1. TiV2 in Fd-3m, ε_[111] = +1.5%, uniaxial: PBEsol volume 14.4 Å³/atom
2. SrAl2ZrO6 in I-42m: PBEsol volume 10.2 Å³/atom
3. ordered Hf0.5Zr0.5WMo in Imm2: PBE+SOC density of states within about 0.2 eV of the Fermi level 0.499 states/eV per atom
4. SnGeO2 in P4/nmm, -3% biaxial strain in the (001) plane: HSE06@PBE theoretical smallest direct gap 2.624 eV